Calculated properties

In-Ga-O in the amorphous phase (In:Ga at. ratio 3:1), O atom (bonded to 4 In; 3.71 Å from the defect) at an O vacancy holding one H (charge +1; as H on metal; the missing O was bonded to 3 In and 1 Ga; nearest metals Ga at 1.7 Å, In at 2.2 Å, In at 2.5 Å, Ga at 3.3 Å and In at 3.4 Å)
functional: HSE06 on r2SCAN geometries
remark: such values missed their lab check; a learned potential made the glass
¹⁷O quadrupole coupling constant (C_Q): -2.64 MHz

Si nitride Si-N bond cleavage by HF2⁻ (SiF3-NHSiH3 cluster, aqueous phase), no further explicit waters, etchant at 1 mol/L, associative path
functional: B3LYP-D4/C-PCM
remark: this method missed its lab check; with so few waters the separated reactants lie too high, so the etchant seems too reactive; ωB97M-V's Si-N barriers are far below those from measured etch rates
ΔG(lower → upper point) at T = 25 °C using the barrier-determining pair from ωB97M-V: 39.7 kJ/mol

gas-phase reaction IrCp(C2H4)2 + NH3 → Ir(NH2)(C2H4)2 + CpH
functional: transition-state theory on PBE0-D3(BJ)
remark: not checked against measurements; the saddle lies below the separated products; the barrier from the reactants' complex may be much higher
base-10 logarithm of the per-molecule reaction rate in s⁻¹ at 200 °C and p(co-reactant) = 100 Pa: -15.3
base-10 logarithm of the per-molecule reaction rate in s⁻¹ at 300 °C and p(co-reactant) = 100 Pa: -11.8
base-10 logarithm of the per-molecule reaction rate in s⁻¹ at 400 °C and p(co-reactant) = 100 Pa: -9.8

clean Cu(100), ordered monolayer of the alkyne C14H26 (R-C≡CH → RCC* + ½ H2, R = dodecyl), 3.94 molecules per nm², 1 per cell
functional: BEEF-vdW on rev-vdW-DF2 geometries
remark: this kind of calculation missed its lab check; such changes were mostly too negative
ΔWF upon coating: -1.44 eV

CH2NH* dissociation to CHNH* and H* on C54-phase TiSi2(131) with mixed Si/Ti termination (indexed with a < b < c)
functional: rev-vdW-DF2
remark: this method missed its lab check
energy barrier for the surface reaction from the adsorbed initial state: 0.60 eV
transition-state energy referenced to the vapour-phase reactant: -1.66 eV

aqueous conversion of [InF2(H2O)4]⁺ (octahedral, singlet) to [InF2(H2O)5]⁺ (pentagonal bipyramidal, singlet), balanced by liquid water
functional: PBE0-D3(BJ)/SMD//B3LYP-D4 with no outer waters
remark: not checked against measurements; a structure keeps a stray imaginary mode
standard free energy change ΔG° at 25 °C: 21.5 kJ/mol

Co(CH3CH(CH3)NCHCNCH(CH3)CH3) adsorbed on Co/Si-terminated CoSi(100) precovered with 12.8 Si per nm², 1.56 nm² cell
functional: optB88-vdW//rev-vdW-DF2
remark: the same calculation in rev-vdW-DF2 missed its lab check on clean surfaces
formation energy (reference phases: Co(s), CH4(g), NH3(g), H2(g)): 5.56 eV
change in E_ads with respect to the pristine surface (positive = less strongly bound): -0.40 eV

α-Al2O3 (No. 167), C_O-La_Al pair, charge 0, C1 symmetry, local vibrational mode: the highest of 2
functional: r2SCAN meta-GGA
remark: its lab check passed, but had no case like this
¹²C→¹³C isotope shift of the harmonic frequency for the defect's C atom: -28.4 cm⁻¹